Computed values

We ran r2SCAN meta-GGA on substitutional Ti in diamond-cubic Ge (Fd-3m) (experimental lattice constants, q = 0) and found that its average net Bader charge of 4 germanium atoms at a distance of 2.5 Å from the defect centre is -0.35 e and its average net Bader charge of 11 germanium atoms at a distance of 4.0 Å from the defect centre is 0.00 e. When an Al atom occupying a Ge lattice site in rutile GeO2 (charge -1, atom: Ge with 6 O at 1.85 to 1.91 Å, 2.8 Å from the defect) is calculated with r2SCAN meta-GGA, the ground-state partial charge on germanium from Bader analysis is 2.58 e and the shift in the QTAIM atomic charge of Ge from its value in the defect-free crystal is 0.00 e.